- amorphous In-Ga-Zn-O (In:Ga:Zn = 2:1:1), O atom (bonded to 3 In and 1 Zn; 2.75 Å from the defect) at an O vacancy holding one H (charge -1; as H on metal; the missing O was bonded to 2 In and 2 Zn; nearest metals Zn at 1.5 Å, In at 2.1 Å, In at 2.2 Å, Zn at 2.4 Å and In at 3.4 Å): HSE06 on r2SCAN geometries (remark: such values missed their lab check; a learned potential made the glass; it may ionize in a larger cell; metals trap two of the electrons, and in HSE06 such forms are almost never as stable as charge +1) C_Q(¹⁷O) 1.35 MHz
- dangling bond on an As atom back-bonded to one As, one Ga and one In, near the interface between Al2O3 and In0.5Ga0.5As(001) terminated by As, 1.3 Å into the In0.5Ga0.5As from interface 2, the lower As-terminated (001) face of In0.5Ga0.5As against Al2O3, Fermi level at the VBM of In0.5Ga0.5As, against H2 molecules: HSE06 (remark: one site in one model; the defect moves or rebonds away from this site; not checked against measurements) formation energy of the charge state +1 defect from the hydrogen-passivated site 0.70 eV
- Si(NMe2)4 adsorbed on α-cristobalite SiO2(101) with 4.9 single silanols per nm², molecular adsorption, coverage 0.61 nm⁻²: r2SCAN+rVV10 (remark: this method missed its lab check) adsorption energy, defined as E(adsorbate/surface) − E(surface) − E(free adsorbate) -0.99 eV
- Co substituting for Ru at the Σ3 (112)[1-10] symmetric tilt grain boundary in CsCl-type RuAl, with 2.29 solute atoms per square nanometre: LDA + Landauer transport (remark: the same calculation in r2SCAN missed its lab check on pure metals' clean boundaries; what a magnetic solute adds depends strongly on the functional; the functionals differ on the solute's moment; may not be converged) specific resistance, ↑ spin channel only 1.68 fΩ m², spin-resolved specific resistance (spin down) 1.37 fΩ m²